DFT results

* monoclinic HfO2 in P21/c, interstitial B, charge +1, C1 symmetry: PBEsol at r²SCAN's lattice mean B–O distance (defect B to 2 O neighbours) 1.420 Å
* α-quartz SiO2 in P3221, B on Si's site next to interstitial Cu, charge 0, C1 symmetry: r2SCAN mean B–O distance (defect B to 2 O neighbours) 1.425 Å, total spin moment m_spin 0 μB